At the DFT (r2SCAN) level, Cs3AuF6 (space group P4/mnc) shows a mean Bader basin volume (Cs) of 36.3 Å³, a mean Bader basin volume (Au) of 17.7 Å³ and a mean Bader basin volume (F) of 16.4 Å³.

At the DFT (r2SCAN) level, KCdB3O6 (space group C2/c) shows a nearest neighbours (B–O) of 1.32 Å, a nearest neighbours (Cd–O) of 2.16 Å and a nearest neighbours (K–O) of 2.72 Å.

According to r2SCAN+rVV10, MnN2Br2 (space group C2/m) has a net magnetic moment of 0.00 μB per atom.

At the r2SCAN+U level, Sr2CrWO6 (space group P21/c) shows a formation energy of -2.79 eV per atom.

According to DFT (r2SCAN), PbTaSbO6 (space group P-31c) has a nearest neighbours (Sb–O) of 1.99 Å, a nearest neighbours (Ta–O) of 2.00 Å and a nearest neighbours (Pb–O) of 2.58 Å.

According to r2SCAN shifted to the HSE06 gap, AuCrSnS3 (space group Cmcm) has a refractive index at 589 nm (along a) of 3.61, a refractive index at 589 nm (along b) of 4.64 and a refractive index at 589 nm (along c) of 3.67.

According to r2SCAN+rVV10, K3Pu2HfSe6 (space group C2/m) has a formation energy of -1.73 eV per atom.

According to DFT (r2SCAN), ordered W0.375Mo0.625 (space group Pmm2) has a mean interband ε2 from 800 to 2500 nm of 21.